Calculated properties

zinc-blende GeSi, iron atom occupying a silicon lattice site (FeSi), ordered model, q = -2, spin moment 4 μ_B / PBEsol (remark: its small supercell probably lowers the symmetry; sensitive to a small gap between the defect's levels) / harmonic iron–germanium stretch constant for the 4 closest germanium atoms: 7.7 eV/Å²